First-principles data

At the r²SCAN+rVV10 level, the ligand transfer F* + Al(CH3)3 → CH3* + AlF(CH3)2, which hands CH3 to a top Hf atom (originally bonded to 6 F) on amorphous HfOF2 (1.39 nm² cell) (remark: one site of one small amorphous model) shows a Bader atomic charge of the reacting fluorine atom in the transition-state structure of -0.84 e, a Bader atomic charge of the reacting hafnium atom in the transition-state structure of 2.84 e, a Bader atomic charge of the reacting aluminum atom in the transition-state structure of 2.42 e and a Bader atomic charge of the reacting carbon atom in the transition-state structure of -0.72 e.